CuFeO₃H₂F (Cc) by r²SCAN+rVV10 -> maximum altermagnetic spin splitting 0.31 eV, average AM spin splitting 0.043 eV, energy gain of the most stable altermagnetic configuration over the lowest non-altermagnetic one 55.1 meV per magnetic atom
CoBrF (I2₁2₁2₁) by r²SCAN+U -> maximum altermagnetic spin splitting 0.38 eV, average AM spin splitting 0.063 eV, energy gain of the most stable altermagnetic configuration over the lowest non-altermagnetic one 2.5 meV per magnetic atom
CoCl2 (Pnnm) by r²SCAN+rVV10 -> maximum altermagnetic spin splitting 0.46 eV, average AM spin splitting 0.054 eV, energy gain of the most stable altermagnetic configuration over the lowest non-altermagnetic one 5.3 meV per magnetic atom
VMn₂F₆ (P4₂/mnm) by r²SCAN -> maximum altermagnetic spin splitting 0.04 eV, average AM spin splitting 0.012 eV, energy gain of the most stable altermagnetic configuration over the lowest non-altermagnetic one 5.8 meV per magnetic atom
SrCaFe2O5 (Pmc21) by r²SCAN -> maximum altermagnetic spin splitting 0.01 eV, average AM spin splitting 0.003 eV, energy gain of the most stable altermagnetic configuration over the lowest non-altermagnetic one 60.1 meV per magnetic atom
TaFeO₄ (I4₁md) by r²SCAN+U -> maximum altermagnetic spin splitting 0.60 eV, average AM spin splitting 0.108 eV
NiTeO₃ (Pnma) by r²SCAN+U -> maximum altermagnetic spin splitting 0.12 eV, energy gain of the most stable altermagnetic configuration over the lowest non-altermagnetic one 3.0 meV per magnetic atom
CrCu₂O₅ (I4₁/a) by r²SCAN+U -> maximum altermagnetic spin splitting 0.43 eV, average AM spin splitting 0.081 eV, energy gain of the most stable altermagnetic configuration over the lowest non-altermagnetic one 4.1 meV per magnetic atom
TaMnKCl₇ (P4₂/mmc) by r²SCAN+rVV10 -> maximum altermagnetic spin splitting 0.11 eV, average AM spin splitting 0.041 eV, energy gain of the most stable altermagnetic configuration over the lowest non-altermagnetic one 6.3 meV per magnetic atom
BaMnO2 (P41212) by r²SCAN -> maximum altermagnetic spin splitting 0.08 eV, average AM spin splitting 0.011 eV, energy gain of the most stable altermagnetic configuration over the lowest non-altermagnetic one 3.4 meV per magnetic atom
rutile CoF₂ by r²SCAN+U -> maximum altermagnetic spin splitting 0.40 eV, average AM spin splitting 0.043 eV, energy gain of the most stable altermagnetic configuration over the lowest non-altermagnetic one 2.0 meV per magnetic atom
Mn₂SiSe₄ (Pnma) by r²SCAN+rVV10 -> maximum altermagnetic spin splitting 0.14 eV, average AM spin splitting 0.016 eV, energy gain of the most stable altermagnetic configuration over the lowest non-altermagnetic one 5.1 meV per magnetic atom
FeCrO₄H₂ (Cc) by r²SCAN+U -> maximum altermagnetic spin splitting 0.27 eV, average AM spin splitting 0.045 eV, energy gain of the most stable altermagnetic configuration over the lowest non-altermagnetic one 7.3 meV per magnetic atom
CoPO₄·H₂O (C2/c) by r²SCAN+U -> maximum altermagnetic spin splitting 0.25 eV, average AM spin splitting 0.049 eV, energy gain of the most stable altermagnetic configuration over the lowest non-altermagnetic one 5.7 meV per magnetic atom
V₂SbO₆ (P4₂/mnm) by r²SCAN+U -> maximum altermagnetic spin splitting 0.13 eV, average AM spin splitting 0.026 eV, energy gain of the most stable altermagnetic configuration over the lowest non-altermagnetic one 0.6 meV per magnetic atom
VMnLiF₆ (P4₂nm) by r²SCAN+U -> maximum altermagnetic spin splitting 0.12 eV, average AM spin splitting 0.028 eV, energy gain of the most stable altermagnetic configuration over the lowest non-altermagnetic one 0.7 meV per magnetic atom
BaCrRuH6 (Cc) by r²SCAN -> maximum altermagnetic spin splitting 0.74 eV, average AM spin splitting 0.149 eV, energy gain of the most stable altermagnetic configuration over the lowest non-altermagnetic one 5.5 meV per magnetic atom
TcTiO₄ (I4₁md) by r²SCAN+U -> maximum altermagnetic spin splitting 0.62 eV, average AM spin splitting 0.128 eV
Fe3(PO4)2F2 (C2) by r²SCAN+U -> maximum altermagnetic spin splitting 0.43 eV, average AM spin splitting 0.072 eV, energy gain of the most stable altermagnetic configuration over the lowest non-altermagnetic one 5.3 meV per magnetic atom
LiNbO3-type NiPbO₃ by r²SCAN+U -> maximum altermagnetic spin splitting 0.20 eV, average AM spin splitting 0.035 eV, energy gain of the most stable altermagnetic configuration over the lowest non-altermagnetic one 12.8 meV per magnetic atom
FeCuSe₂ (Fmm2) by r²SCAN -> maximum altermagnetic spin splitting 0.33 eV, average AM spin splitting 0.069 eV, energy gain of the most stable altermagnetic configuration over the lowest non-altermagnetic one 23.3 meV per magnetic atom
CrLaO₃ (Pnma) by r²SCAN+U -> maximum altermagnetic spin splitting 0.11 eV, average AM spin splitting 0.017 eV, energy gain of the most stable altermagnetic configuration over the lowest non-altermagnetic one 9.0 meV per magnetic atom
KNb2F6 (Cc) by r²SCAN -> maximum altermagnetic spin splitting 0.14 eV, average AM spin splitting 0.018 eV, energy gain of the most stable altermagnetic configuration over the lowest non-altermagnetic one 0.0 meV per magnetic atom
Ba2MnFeO5 (Aem2) by r²SCAN -> maximum altermagnetic spin splitting 0.13 eV, average AM spin splitting 0.015 eV, energy gain of the most stable altermagnetic configuration over the lowest non-altermagnetic one 13.7 meV per magnetic atom
SnMn₂Se₂S₂ (Cmmm) by r²SCAN -> maximum altermagnetic spin splitting 0.32 eV, average AM spin splitting 0.076 eV, energy gain of the most stable altermagnetic configuration over the lowest non-altermagnetic one 2.5 meV per magnetic atom
VF₄ (P2₁/c) by r²SCAN+U+rVV10 -> maximum altermagnetic spin splitting 0.04 eV, average AM spin splitting 0.015 eV, energy gain of the most stable altermagnetic configuration over the lowest non-altermagnetic one 0.0 meV per magnetic atom
WMnCuTe₄ (P-42c) by r²SCAN -> maximum altermagnetic spin splitting 0.33 eV, average AM spin splitting 0.104 eV, energy gain of the most stable altermagnetic configuration over the lowest non-altermagnetic one 4.5 meV per magnetic atom
NiBaO₂ (Ima2) by r²SCAN+U -> maximum altermagnetic spin splitting 0.22 eV, average AM spin splitting 0.030 eV, energy gain of the most stable altermagnetic configuration over the lowest non-altermagnetic one 9.4 meV per magnetic atom
CoGeO₄H₂ (Fdd2) by r²SCAN+U -> maximum altermagnetic spin splitting 0.34 eV, average AM spin splitting 0.063 eV, energy gain of the most stable altermagnetic configuration over the lowest non-altermagnetic one 0.0 meV per magnetic atom
Mn₂FeO₆H (P2₁) by r²SCAN+U -> maximum altermagnetic spin splitting 0.39 eV, average AM spin splitting 0.065 eV, energy gain of the most stable altermagnetic configuration over the lowest non-altermagnetic one 1.2 meV per magnetic atom
Rb2ZnCo2S4 (P42/nnm) by r²SCAN -> maximum altermagnetic spin splitting 0.21 eV, average AM spin splitting 0.067 eV, energy gain of the most stable altermagnetic configuration over the lowest non-altermagnetic one 0.8 meV per magnetic atom
Ni2Mn2FeF10 (P42/mnm) by r²SCAN+U -> maximum altermagnetic spin splitting 0.22 eV, average AM spin splitting 0.055 eV, energy gain of the most stable altermagnetic configuration over the lowest non-altermagnetic one 4.6 meV per magnetic atom